Sc2BeC2 (I4/mmm) by r2SCAN+rVV10 => density ρ 3.24 g/cm^3, crystal binding energy relative to isolated atoms 6.06 eV/atom, DOS(EF) 0.316 per eV per atom